Task: estimate the HSE06+BSE result for rhombohedral zinc cyanamide (ZnCN₂) (R3̄m, no. 166).
Answer: binding energy of the lowest direct exciton 0.538 eV and refractive index at 589 nm with excitons 2.202

Q: What does HSE06+BSE give for scheelite-type strontium molybdate (-0.75% biaxial strain in the (001) plane)?
A: The binding energy of the lowest direct exciton is 1.736 eV, the energy of the lowest bright exciton is 3.873 eV and the refractive index at 589 nm with excitons is 2.025.
As measured, unstrained SrMoO4 (I41/a) has a refractive index of 1.91 (at 589 nm).

Q: What does HSE06+BSE give for PNO (I212121) (-0.8% uniaxial strain along [100])?
A: The binding energy of the lowest direct exciton is 0.981 eV, the energy of the lowest bright exciton is 6.221 eV and the refractive index at 589 nm with excitons is 1.862.

Task: estimate the HSE06+BSE result for tetragonal ScCs₂Cl₅ (P4/mmm, no. 123).
Answer: binding energy of the lowest direct exciton 1.840 eV, energy of the lowest bright exciton 3.531 eV and refractive index at 589 nm with excitons 1.790